Computed values

With DFT (r2SCAN), we obtain for SrAuO2 (space group Cmmm) a formation energy from the elements of -1.6 eV/atom. Calculations on Au2In2SnSb (space group R3m) with DFT-PBEsol yield a formation energy from the elements of -0.2 eV/atom. Calculations on Pt4SeS5Te2 (space group P1) with rVV10 yield a formation energy from the elements of -0.4 eV/atom. Calculations on SrCuGe (space group P6_3/mmc) with DFT (r2SCAN) yield a formation energy from the elements of -0.5 eV/atom. Calculations on Na2Ag2GeSn (space group P-6m2) with PBEsol+SOC yield a formation energy from the elements of -0.1 eV/atom. Calculations on SrLi4Ge3 (space group P4/mmm) with DFT (r2SCAN) yield a formation energy from the elements of -0.3 eV/atom. Calculations on Li3ClI2 (space group Imm2) with PBEsol+D3(BJ) yield a formation energy from the elements of -1.7 eV/atom. With SevenNet-0 (machine-learned potential), we obtain for TaNbRu4Co2 (space group Pmm2) a formation energy from the elements of -0.1 eV/atom. Calculations on Ti3Ru4Zn (space group R-3m) with DFT-PBEsol yield a formation energy from the elements of -0.6 eV/atom. Calculations on MgBeZn2Te4 (space group P3m1) with DFT-PBEsol yield a formation energy from the elements of -0.4 eV/atom. With hybrid DFT (HSE06), we obtain for ScPb (space group Pnma) a formation energy from the elements of -0.4 eV/atom. Calculations on Pb6S2SeTe3 (space group Pmmm) with PET-OMAD-S (machine-learned potential) yield a formation energy from the elements of -0.4 eV/atom. With rev-vdW-DF2, we obtain for Ga2AlSb2As (space group C222_1) a formation energy from the elements of -0.2 eV/atom. Calculations on C48H20I4 (space group P-1) with HSE06+D3(BJ) (remark: doubtful: it includes the strain energy of another functional's geometry) yield a formation energy from the elements of 0.1 eV/atom. Calculations on HfZrTi2Se2Te6 (space group Pm) with r²SCAN+rVV10 (remark: doubtful: it includes the strain energy of another functional's geometry) yield a formation energy from the elements of -1.0 eV/atom. Calculations on Nb3WO6 (space group R3) with DFT (r2SCAN) yield a formation energy from the elements of -2.2 eV/atom. Calculations on Au5Al3 (space group Cmmm) with hybrid DFT (HSE06) yield a formation energy from the elements of -0.3 eV/atom. With SCAN+rVV10, we obtain for Ba4Zr3O10 (space group I4/mmm) (remark: doubtful: it includes the strain energy of another functional's geometry) a formation energy from the elements of -3.6 eV/atom. Calculations on ZrTi4Co (space group P4/mmm) with r²SCAN+rVV10 yield a formation energy from the elements of -0.1 eV/atom. Calculations on HfPd2Te3Se3 (space group P3m1) with MACE-MPA-0 (machine-learned potential) yield a formation energy from the elements of -0.6 eV/atom. Calculations on Mo2Re2S7Se (space group P3m1) with rev-vdW-DF2 yield a formation energy from the elements of -0.7 eV/atom. With DFT (r2SCAN), we obtain for Ba3Mn2O5 (space group Immm) a formation energy from the elements of -2.5 eV/atom. Calculations on SrCaNb2O6 (space group I-42m) with DFT-PBEsol yield a formation energy from the elements of -2.9 eV/atom. Calculations on Sn3Se5Te (space group R3) with rev-vdW-DF2 yield a formation energy from the elements of -0.3 eV/atom. Calculations on Sr3Ca3Zn2 (space group Pmmm) with WC (remark: doubtful: it includes the strain energy of another functional's geometry) yield a formation energy from the elements of 0.0 eV/atom. Calculations on TiPd5Si (space group P4/mmm) with optB88-vdW yield a formation energy from the elements of -0.6 eV/atom. Calculations on PbSrCrSnO6 (space group F-43m) with DFT-PBEsol yield a formation energy from the elements of -1.9 eV/atom. Calculations on C6H9BrN2Se2 (space group C2/c) with MACE-MPA-0+D3(BJ) (machine-learned potential) yield a formation energy from the elements of -0.1 eV/atom. With DFT-PBEsol, we obtain for KNaBa2Br6 (space group R3) a formation energy from the elements of -2.1 eV/atom. Calculations on LaLuAl2O6 (space group P-3m1) with DFT (r2SCAN) (remark: doubtful: it includes the strain energy of another functional's geometry) yield a formation energy from the elements of -3.5 eV/atom. Calculations on La2Al2Ge (space group Cmcm) with BLYP (remark: doubtful: it includes the strain energy of another functional's geometry) yield a formation energy from the elements of -0.7 eV/atom. Calculations on Cu2Pd5 (space group C2/m) with MACE-MPA-0 (machine-learned potential) yield a formation energy from the elements of -0.1 eV/atom.